First-principles data

With DFT-HSE06, we obtain for Ba2PtI2 in R-3m a calculated least direct gap of 2.77 eV and a calculated band gap with spin-orbit coupling of 2.28 eV.

Calculations on the (0001) surface of CsLa2PaO6 in P-3m1 with HSE06, as a correction to r2SCAN yield an ionisation energy by HSE06 at the most stable face of 3.03 eV and an electron affinity by HSE06 of -1.54 eV.